Cu6InGe in Pmm2 | r²SCAN | electric field gradient V_zz at In -2.06 ×10²¹ V/m² | EFG asymmetry (In) 0.34 | absolute value of the nuclear quadrupole coupling constant of indium 38.4 MHz | highest ν_NQR(In) 6.34 MHz | electric field gradient V_zz at Ge 2.85 ×10²¹ V/m² | EFG asymmetry (Ge) 0.80
YNi₂Si in Pnma, orthorhombic | r²SCAN | electric field gradient V_zz at Si 1.56 ×10²¹ V/m² | EFG asymmetry (Si) 0.82
CsLaTa₂O₇ in P4/mmm, tetragonal | r²SCAN | electric field gradient V_zz at Cs 2.17 ×10²¹ V/m² | EFG asymmetry (Cs) 0.00 | absolute value of the nuclear quadrupole coupling constant of cesium 0.180 MHz | highest ν_NQR(Cs) 0.039 MHz | electric field gradient V_zz at La 3.33 ×10²¹ V/m² | EFG asymmetry (La) 0.00
La₃Cu₂In in P4/mmm, tetragonal | r²SCAN | electric field gradient V_zz at Cu 0.44 ×10²¹ V/m² | EFG asymmetry (Cu) 0.00 | absolute value of the nuclear quadrupole coupling constant of copper 2.33 MHz | highest ν_NQR(Cu) 1.17 MHz | electric field gradient V_zz at In -10.2 ×10²¹ V/m² | EFG asymmetry (In) 0.00